Simulation summary

With r²SCAN, we obtain for BiMoO$_6$Pa (P$\bar{3}$1c) a magnitude of C$_Q$(Mo) of 7.67 MHz, a highest Mo NQR frequency of 2.30 MHz, a principal component of the electric field gradient at the oxygen site of 4.04 ×10²¹ V/m², an O quadrupolar asymmetry parameter η$_Q$ of 0.50, a magnitude of C$_Q$(O) of 2.50 MHz and a highest O NQR frequency of 0.718 MHz.

With r²SCAN, we obtain for BiBrCdS$_2$ (C2/m) a magnitude of C$_Q$(Br) of 108 MHz and a highest Br NQR frequency of 53.9 MHz.

With r²SCAN, we obtain for LiLu2IrO6 (P21/c) a magnitude of C$_Q$(Lu) of 1799 MHz and a highest Lu NQR frequency of 356 MHz.

Calculations on Br$_8$LaPb$_2$Tl (P2/m) with r²SCAN+rVV10 yield a magnitude of C$_Q$(La) of 15.2 MHz and a highest La NQR frequency of 3.09 MHz.

Calculations on Mg$_6$SrZn$_2$ (P4/mmm) with r²SCAN yield a magnitude of C$_Q$(Zn) of 3.35 MHz and a highest Zn NQR frequency of 1.00 MHz.

Calculations on InO$_6$RuSr$_2$ (C2/m) with r²SCAN yield a magnitude of C$_Q$(In) of 21.6 MHz, a highest In NQR frequency of 3.47 MHz, a principal component of the electric field gradient at the ruthenium site of 0.49 ×10²¹ V/m², a Ru quadrupolar asymmetry parameter η$_Q$ of 0.74, a magnitude of C$_Q$(Ru) of 5.41 MHz and a highest Ru NQR frequency of 1.50 MHz.

With r²SCAN+rVV10, we obtain for AgBrCl$_2$Tl$_2$ (Cmcm) a magnitude of C$_Q$(Br) of 105 MHz, a highest Br NQR frequency of 57.5 MHz, a principal component of the electric field gradient at the chlorine site of 2.05 ×10²¹ V/m², a Cl quadrupolar asymmetry parameter η$_Q$ of 0.44, a magnitude of C$_Q$(Cl) of 4.05 MHz and a highest Cl NQR frequency of 2.09 MHz.

Calculations on BaO$_3$Zr (Imma) with r²SCAN yield a magnitude of C$_Q$(Zr) of 0.135 MHz and a highest Zr NQR frequency of 0.038 MHz.

With r²SCAN+rVV10, we obtain for CaCl$_8$Rb$_6$ (R$\bar{3}$) a magnitude of C$_Q$(Ca) of 0.124 MHz and a highest Ca NQR frequency of 0.027 MHz.

Calculations on Au$_{11}$LaZn (C2/m) with r²SCAN yield a magnitude of C$_Q$(Zn) of 14.7 MHz and a highest Zn NQR frequency of 4.18 MHz.

With r²SCAN+U, we obtain for MnO(OH) (Pnma) a magnitude of C$_Q$(H) of 0.177 MHz and a highest H NQR frequency of 0.134 MHz.

With r²SCAN, we obtain for F$_7$HIRb (P$\bar{1}$) a magnitude of C$_Q$(H) of 0.138 MHz, a highest H NQR frequency of 0.104 MHz, a principal component of the electric field gradient at the iodine site of -32.6 ×10²¹ V/m², an I quadrupolar asymmetry parameter η$_Q$ of 0.04, a magnitude of C$_Q$(I) of 542 MHz and a highest I NQR frequency of 162 MHz.

With r²SCAN, we obtain for ε-Co$_3$N a magnitude of C$_Q$(N) of 0.208 MHz and a highest N NQR frequency of 0.156 MHz.

Calculations on PtRuScZn (Pmmm) with r²SCAN yield a magnitude of C$_Q$(Ru) of 69.3 MHz, a highest Ru NQR frequency of 20.3 MHz, a principal component of the electric field gradient at the zinc site of -1.86 ×10²¹ V/m², a Zn quadrupolar asymmetry parameter η$_Q$ of 0.89, a magnitude of C$_Q$(Zn) of 5.50 MHz and a highest Zn NQR frequency of 1.48 MHz.

Calculations on MnTi2O5 (C2/c) with r²SCAN+U yield a magnitude of C$_Q$(Ti) of 9.55 MHz and a highest Ti NQR frequency of 1.99 MHz.

Calculations on CuLa$_2$MnO$_8$Sr$_2$ (C2/m) with r²SCAN+U yield a magnitude of C$_Q$(Mn) of 24.5 MHz and a highest Mn NQR frequency of 7.04 MHz.

With r²SCAN, we obtain for BaPd$_2$Sn (Pmmn) a magnitude of C$_Q$(Pd) of 179 MHz, a highest Pd NQR frequency of 53.6 MHz, a principal component of the electric field gradient at the tin site of 7.77 ×10²¹ V/m² and a Sn quadrupolar asymmetry parameter η$_Q$ of 0.67.

With r²SCAN+rVV10, we obtain for Br$_3$K$_2$Rb (Immm) a magnitude of C$_Q$(K) of 0.375 MHz and a highest K NQR frequency of 0.205 MHz.

With r²SCAN, we obtain for Ca$_2$Ge$_2$Pt (P4/mbm) a magnitude of C$_Q$(Ge) of 58.8 MHz and a highest Ge NQR frequency of 9.60 MHz.

With r²SCAN+U, we obtain for TiNbO4 (P21/c) a magnitude of C$_Q$(Nb) of 45.7 MHz and a highest Nb NQR frequency of 7.45 MHz.

With r²SCAN, we obtain for GdINa$_2$O$_6$ (P2$_1$/c) a magnitude of C$_Q$(Gd) of 139 MHz, a highest Gd NQR frequency of 79.4 MHz, a principal component of the electric field gradient at the iodine site of -0.51 ×10²¹ V/m², an I quadrupolar asymmetry parameter η$_Q$ of 0.84, a magnitude of C$_Q$(I) of 8.50 MHz and a highest I NQR frequency of 2.31 MHz.

With r²SCAN, we obtain for AcAsHLi (P4/nmm) a magnitude of C$_Q$(H) of 0.0012 MHz and a highest H NQR frequency of 0.0009 MHz.

Calculations on In$_2$PtSc (Cmcm) with r²SCAN yield a magnitude of C$_Q$(In) of 122 MHz and a highest In NQR frequency of 20.4 MHz.

With r²SCAN, we obtain for AgCa$_2$MgN (P4/mmm) a magnitude of C$_Q$(N) of 1.71 MHz and a highest N NQR frequency of 1.28 MHz.